compound & symmetry & system & method & remark & highest phonon wavenumber at q = 0 (without LO–TO splitting) [1/cm] \\
\hline
ordered CdS$_{0.25}$Se$_{0.75}$ & Pmn2$_1$ & - & Stillinger-Weber (force field) & without LO-TO splitting & 348 \\
TaCuSn & P6$_3$/mmc & - & HISS & without LO-TO splitting & 208 \\
CuSn & P2$_1$/m & - & PBEsol & without LO-TO splitting & 199 \\
LaZrCo$_2$Sn$_2$ & P$\bar{3}$m1 & keeping the LaZrCo$_2$Ge$_2$ lattice & MACE-MPA-0 (machine-learned potential) & without LO-TO splitting & 231 \\